Calculated properties

Task: estimate the hybrid DFT (HSE06) result for CsFeO₂ [#122].
Answer: theoretical band gap 4.84 eV

Q: What does hybrid DFT (HSE06) give for KNaSO4 [I-4]?
A: The theoretical band gap is 6.73 eV.

Q: What does hybrid DFT (HSE06) give for Cs₂PdSb₂ [#63]?
A: The theoretical band gap is 1.25 eV.

Q: What does DD-r2SCANH give for alpha-aluminum oxyhydroxide?
A: The theoretical band gap is 9.87 eV.